Computed values

formula & symmetry & case & theory & remark & result \\
\hline
ordered In$_{0.5}$GaAl$_{0.5}$O$_{3}$ & Cm & at a pressure of 9 GPa & PW91 & doubtful & hole conductivity effective mass (directional harmonic mean) 2.258 m_0 \\
ordered Ba$_{0.8}$Ca$_{0.2}$O & I4/mmm & - & WC & - & hole conductivity effective mass (directional harmonic mean) 1.027 m_0 \\
BaSnHf2O6 & P4/mmm & - & rev-vdW-DF2 & - & hole conductivity effective mass (directional harmonic mean) 0.533 m_0 \\
rhombohedral TaBiBa$_{2}$O$_{6}$ & - & biaxially strained by +1% in the (0001) plane & DFT-PBEsol & doubtful & hole conductivity effective mass (directional harmonic mean) 0.431 m_0 \\
B$_{3}$P$_{2}$N & Cmc2$_{1}$ & - & DFT (r2SCAN) & - & hole conductivity effective mass (directional harmonic mean) 0.344 m_0 \\
cadmium fluoride CdF$_{2}$ & - & sheet, +1.6% uniaxial strain along the shortest lattice vector & DFT-PBEsol & doubtful & hole conductivity effective mass (directional harmonic mean) 2.003 m_0 \\
Cs3Ca2Cl7 & I4/mmm & - & mBJ & doubtful & hole conductivity effective mass (directional harmonic mean) 3.362 m_0 \\
ordered Hf$_{0.75}$Ti$_{0.25}$O$_{2}$ & Amm2 & - & DFT-PBEsol & doubtful & hole conductivity effective mass (directional harmonic mean) 1.538 m_0 \\
ordered In$_{0.25}$Ga$_{0.75}$Te$_{0.25}$Se$_{0.75}$ & P3m1 & strained +3.6% in shear between [1-100] and [11-20] & r2SCAN+D3(BJ)-ATM & - & hole conductivity effective mass (directional harmonic mean) 0.266 m_0; E(ε) − E(0) 3.423 meV per atom; shear stress component 1.114 GPa \\
strontium zirconium tin oxide Sr$_{2}$ZrSnO$_{6}$ & P4/mbm & - & DFT-PBE & doubtful & hole conductivity effective mass (directional harmonic mean) 2.354 m_0 \\
Al2Ga6Te3Se3S2 & Pm & at 3 GPa & PBE+D3(BJ) & - & hole conductivity effective mass (directional harmonic mean) 0.235 m_0 \\
lanthanum silver selenide LaAgSe$_{2}$ & P2$_{1}$2$_{1}$2$_{1}$ & - & DFT-PBEsol & - & hole conductivity effective mass (directional harmonic mean) 0.782 m_0 \\